First-principles data

[HSE06-D3//r²SCAN+rVV10] pyridine adsorbed on amorphous Si3N4 with 4.3 F and 4.3 NH per nm², coverage 0.86 per nm², intact (remark: not checked against measurements; one small patch, and a learned potential made the glass; the surface is metastable, as it has a lower form): ΔE_ads (negative means binding) = -1.00 eV